{"formula": "near-interface oxygen vacancy in a-ZrO2/a-Al2O3", "case": "0.1 Å deep in a-Al2O3, measured from interface 1", "xc": "DFT-r2SCAN", "remark": "one site in one model; one charge is only metastable; the glass itself may hold the carrier; the same calculation in HSE06 missed its lab check", "0/-1 trap level above the valence band edge of amorphous ZrO2 [eV]": 4.00, "-1/-2 trap level above the valence band edge of amorphous ZrO2 [eV]": 4.51}